Q: What does rev-vdW-DF2 give for the surface reaction Ta(CH3CH(CH2)CH3)(CH3)3Cl(ads) → Ta(CH3C(CH2)CH3)(CH3)3Cl(ads) + H(ads) on Al-terminated Al3Ta(110) (remark: this method puts whole depositions too far uphill)?
A: The surface reaction energy ΔE, each adsorbate in its own cell is 0.76 eV.

Task: estimate the rev-vdW-DF2 result for Al/Sc-terminated Al3Sc(111) with an adlayer of H atoms (slab area 1.16 × 10⁻¹⁴ cm² per cell) (remark: not checked against measurements).
Answer: ΔEf per adsorbate at 23.2 nm^-2 vs. H2(g), mean 0.02 eV

Q: What does B2GP-PLYP-D3(BJ)//ωB97X-D3(BJ) give for the gas-phase dissociative electron attachment e⁻ + ZnMe(O2CH) → ZnMe⁻ + O2CH (remark: not checked against measurements)?
A: The thermochemical threshold at 0 K is 3.99 eV.

Task: estimate the HSE06 on r2SCAN geometries result for an O atom (bonded to 1 In, 1 Ga and 1 Zn; 3.46 Å from the defect) at interstitial H (charge -1; as H on metal; nearest metals Zn at 1.6 Å, Zn at 1.7 Å, Ga at 2.7 Å, In at 2.9 Å and In at 3.3 Å) in a-InGaZnO4 (cooling rate 3 K/ps) (remark: such values missed their lab check; a learned potential made the glass; usually not the lowest form at this charge).
Answer: ¹⁷O quadrupolar coupling constant C_Q 5.67 MHz

Task: estimate the rev-vdW-DF2 result for adsorbed SiCl2SiCl3 on Si-terminated Mo3Si(110) (remark: this method missed its lab check).
Answer: formation energy w.r.t. HCl(g) + SiH4(g) + H2(g) -5.73 eV

Task: estimate the LAK + Landauer transport result for the Σ3 (33-2)/(-1 -1 14)[1-10] asymmetric tilt grain boundary in bcc W (remark: the same calculation in r2SCAN missed its lab check).
Answer: specific resistance (resistance × area) 1.75 fΩ m², average electron reflection coefficient, incident from the (33-2) grain 55.6 %, average electron reflection coefficient, incident from the (-1 -1 14) grain 58.2 % and area-normalized Landauer conductance 0.3254 ×10¹⁵ S/m²

Task: estimate the r2SCAN+rVV10//rev-vdW-DF2 result for the reaction SiHF2* → SiF2* + H* on Co/Si-terminated CoSi(100) (remark: the same calculation in rev-vdW-DF2 missed its lab check; a stray imaginary mode, so a lower structure may lie near; no saddle was found on the path; the slab's lower magnetic state isn't used; the top lies below the separated reactants or products).
Answer: energy of the highest point on the proposed path relative to the adsorbed reactant 0.25 eV

Task: estimate the rev-vdW-DF2 result for the reaction Al(Me-amd)(CH3)* → Al(CH3)* + Me-amd* on Al/Ir-terminated IrAl(110) (Me-amd: N,N'-dimethylacetamidinate) (remark: this method puts whole depositions too far uphill).
Answer: surface reaction energy ΔE, each adsorbate in its own cell -0.04 eV

Task: estimate the r2SCAN+rVV10 result for ZrO2 with the monoclinic P21/c structure, Nd acceptors on 6.25% of the cation sublattice, O-site vacancies (1.56%) providing charge compensation (lattice-matched to the polar phase's (001) plane under +2% biaxial strain, own minimum-energy orientation, cation disorder from a single Zr30Nd2O63 SQS).
Answer: Bader charge of Nd (average) 2.20 e, Bader charge of Zr (average) 2.68 e and Bader charge of O (average) -1.35 e

Q: What does r2SCAN+rVV10 give for RuCpEt(CO)2 adsorbed on TiN(111), with a full layer of O in the places of the next N (1.08 intact molecules per nm²) (remark: an idealized termination)?
A: The Bader charge on the adsorbate (net, positive for electron loss) is 0.06 e and the change in work function on adsorption (ΔΦ) is -0.18 eV.

Task: estimate the PBE0-D3(BJ) on r2SCAN+rVV10 geometries result for one H2 molecule in amorphous phase of Al2SiO5 (remark: not checked against measurements; a learned potential made the glass; in some cells counted from a lower form of the glass).
Answer: median migration energy Em of 5 model cells (deepest site to the peak of the lowest-barrier path across the glass) 1.25 eV

Task: estimate the ωB97M-V//PBE0-D3(BJ) result for gaseous Fe(CO)4(py) (py: pyridine).
Answer: electronic ground-state spin multiplicity 1